Simulation summary

Q: What does r²SCAN give for the (110) surface of MgCo5Ga4 (P4/mmm) (8.1 Å film) (remark: doubtful)?
A: The electron work function is 4.51 eV.

Task: estimate the PBEsol result for the (100) facet of AlLaMgPd<sub>2</sub> (P4/nmm, no. 129) (6.4 Å thick).
Answer: electron work function 3.64 eV

Task: estimate the LDA result for a film with its surfaces parallel to the (110) planes of CoRuY<sub>2</sub> (thickness t ≈ 7 Å) (remark: doubtful).
Answer: electron work function 3.43 eV

Task: estimate the LDA result for the (101) facet of GaRhSr (P4/nmm, no. 129) (7.5 Å thick).
Answer: electron work function 3.21 eV

Task: estimate the HSE12s result for the (110) facet of GeIrTa (F-43m, no. 216) (10.5 Å thick) (remark: doubtful).
Answer: electron work function 4.51 eV

Q: What does HSE06 give for the (110) surface of CrNi5Zn4 (P4/mmm) (5.5 Å film) (remark: doubtful: the cells may be in different spin or electronic states, so their differences needn't come from the stated change)?
A: The electron work function is 4.49 eV.

Q: What does HSE06 give for the (010) facet of monoclinic tungsten diphosphide (4.7 Å thick)?
A: The electron work function is 5.01 eV.

Q: What does HSE06 give for the (001) surface of NiHfAs2 (Pnma) (6.5 Å film)?
A: The electron work function is 4.97 eV.

Q: What does r2SCAN+rVV10 give for the (001) facet of MnPd<sub>8</sub>V<sub>2</sub> (C2/m, no. 12) (11.7 Å thick)?
A: The electron work function is 4.40 eV.

Q: What does r²SCAN give for the (110) surface of CaScAu4 (P4/mmm) (10.1 Å film)?
A: The electron work function is 3.63 eV.

Q: What does PBEsol give for the (110) surface of AuAgIn (I4mm) (6.7 Å film)?
A: The electron work function is 4.36 eV.

Task: estimate the PBEsol result for the (110) surface of Mg5Sc4 (I4/mmm) (13.3 Å film).
Answer: electron work function 3.37 eV